Calculated properties

GGA-PBEsol gives the Al adatom on Al-terminated A15 Mo3Al(111) (ideal cut, lowest-energy termination) (remark: the same calculation in r2SCAN missed its lab check on pure metals' adatoms; this ideal face wouldn't be stable in equilibrium) an energy barrier to migration of 1.20 eV.